Crystal  Symmetry  System  Method  Remark  Result
SiTe2  I4/mcm, no. 140  P = 3 GPa  SCAN  -  density of states within about 0.2 eV of the Fermi level 0.378 states/eV per atom
Hf4CrC2N3  I4mm, no. 107  in the Ti4CrC2N3 lattice  HSEsol  -  density of states within about 0.2 eV of the Fermi level 0.212 states/eV per atom; spin polarisation near the Fermi level 22.88 %; largest spin moment on one atom 2.195 μB
ordered Hf1.5Zr0.5C  Pm, no. 6  -1% [010] uniaxial strain  PBEsol  -  density of states within about 0.2 eV of the Fermi level 0.503 states/eV per atom; energy relative to the unstrained cell 1.435 meV/atom; uniaxial stress, positive in tension -2.768 GPa
Cd2PtSSe2  P-3m1, no. 164  -  HSE06  -  density of states within about 0.2 eV of the Fermi level 0.248 states/eV per atom
AuZn  P21/m  -  PBEsol  -  density of states within about 0.2 eV of the Fermi level 0.255 states/eV per atom
SrPdIrAl5  Imm2, no. 44  -  HSE06  -  density of states within about 0.2 eV of the Fermi level 0.343 states/eV per atom; shear modulus (Hill average) 42.08 GPa; Young's modulus (Hill average) 106.9 GPa; Poisson's ratio (Hill average) 0.270; longitudinal speed of sound in a polycrystal 4.837 km/s; transverse speed of sound in a polycrystal 2.716 km/s
SrCo4P3  P4/mmm, no. 123  -  BLYP  -  density of states within about 0.2 eV of the Fermi level 0.555 states/eV per atom
Y3Pd  Cmcm  at 6 GPa  r2SCAN  -  density of states within about 0.2 eV of the Fermi level 1.040 states/eV per atom
MnFe5Ni2  I4/mmm  -  LAK  -  density of states within about 0.2 eV of the Fermi level 0.605 states/eV per atom; spin polarisation near the Fermi level -53.69 %; largest spin moment on one atom 2.942 μB
1T-TaS2  P-3m1, no. 164  +2% [11-20] uniaxial strain  rev-vdW-DF2  -  density of states within about 0.2 eV of the Fermi level 0.525 states/eV per atom; mean Fermi velocity 5.106 10⁵ m/s; energy relative to the unstrained cell 3.569 meV/atom; uniaxial stress, positive in tension 2.953 GPa
V2WNb2  R-3m, no. 166  in the V2WMn2 lattice  r2SCAN+SOC  -  density of states within about 0.2 eV of the Fermi level 0.910 states/eV per atom
TaMo2W3Al2  C2  -1.5% biaxial strain in the (001) plane  LDA  -  density of states within about 0.2 eV of the Fermi level 0.300 states/eV per atom
Ti2CSi MAX phase  -  -  r2SCAN+SOC  doubtful  density of states within about 0.2 eV of the Fermi level 0.365 states/eV per atom
ScWMo4  C2/m, no. 12  -1% [001] uniaxial strain  r2SCAN  -  density of states within about 0.2 eV of the Fermi level 0.620 states/eV per atom; energy relative to the unstrained cell 1.719 meV/atom; uniaxial stress, positive in tension -3.280 GPa
Ti3SbO2  P-3m1, no. 164  P = 3 GPa  HSE06  -  density of states within about 0.2 eV of the Fermi level 0.536 states/eV per atom
Ca2YPt2PdGa3  Amm2, no. 38  P = 3 GPa  rVV10  -  density of states within about 0.2 eV of the Fermi level 0.552 states/eV per atom
L12 UIn3  -  -  r2SCAN  not the ground state  density of states within about 0.2 eV of the Fermi level 0.440 states/eV per atom; mean Fermi velocity 6.740 10⁵ m/s; spin polarisation near the Fermi level -0.64 %; shear modulus (Hill average) 41.16 GPa; Young's modulus (Hill average) 102.9 GPa; elastic constant C11 116.1 GPa
TiFe3Al2  P4/mmm, no. 123  -3.6% (001) biaxial strain, out-of-plane dimension fixed  AM05  -  density of states within about 0.2 eV of the Fermi level 0.934 states/eV per atom; spin polarisation near the Fermi level -45.42 %; largest spin moment on one atom 0.822 μB
W2N3  P63/mmc  -  r2SCAN+D3(BJ)  -  density of states within about 0.2 eV of the Fermi level 0.354 states/eV per atom
CaHgAl4Ge2  R-3m, no. 166  -  PBEsol  -  density of states within about 0.2 eV of the Fermi level 0.186 states/eV per atom
Pt3AgCu4  Pmm2  -3% uniaxial strain along [010]  PBEsol  -  density of states within about 0.2 eV of the Fermi level 0.493 states/eV per atom; uniaxial stress, positive in tension -1.910 GPa
Ag3Au3O4  R-3m  +3.6% uniaxial strain along [0001], other dimensions held  r2SCAN  -  density of states within about 0.2 eV of the Fermi level 0.711 states/eV per atom; energy relative to the unstrained cell 3.750 meV/atom; uniaxial stress, positive in tension 2.221 GPa
Gd2C  R-3m  -  PBEsol  -  density of states within about 0.2 eV of the Fermi level 0.680 states/eV per atom; mean Fermi velocity 2.829 10⁵ m/s; spin polarisation near the Fermi level 1.88 %; largest spin moment on one atom 7.077 μB
Re3Ir  Pm-3m  +2% biaxial strain in the (001) plane  HSE12  -  density of states within about 0.2 eV of the Fermi level 0.450 states/eV per atom; mean Fermi velocity 8.688 10⁵ m/s